DFT results

r²SCAN gives Ir2ZrGe [Cmcm] a CIELAB lightness L* of 77, a colour parameter a* of -1, a b* coordinate in CIELAB colour space of 3 and a CIELAB chroma C* of 4.
r²SCAN predicts that WPt5Zn4 [P4/mmm] has a CIELAB lightness L* of 83, a colour parameter a* of 0.00, a b* coordinate in CIELAB colour space of 7 and a CIELAB chroma C* of 7.
r²SCAN gives CaZnIn5 [P4/mmm] a CIELAB lightness L* of 89, a colour parameter a* of 2, a b* coordinate in CIELAB colour space of 3 and a CIELAB chroma C* of 4.
r²SCAN gives BaAuSn2 [Cmcm] a CIELAB lightness L* of 76, a colour parameter a* of 0.00, a b* coordinate in CIELAB colour space of -4 and a CIELAB chroma C* of 4.
r²SCAN predicts that BaIrGa4 [Pmma] has a CIELAB lightness L* of 76, a colour parameter a* of -2, a b* coordinate in CIELAB colour space of 2 and a CIELAB chroma C* of 3.
r²SCAN gives LaIrSb [P-62m] a CIELAB lightness L* of 74, a colour parameter a* of -2, a b* coordinate in CIELAB colour space of -3 and a CIELAB chroma C* of 3.
r²SCAN predicts that MgV4Rh5 [P4/mmm] has a CIELAB lightness L* of 84, a colour parameter a* of 0.00, a b* coordinate in CIELAB colour space of 0.00 and a CIELAB chroma C* of 1.
r2SCAN+rVV10 predicts that Hf2Te3 [R-3] has a CIELAB lightness L* of 66, a colour parameter a* of -3, a b* coordinate in CIELAB colour space of 3 and a CIELAB chroma C* of 4.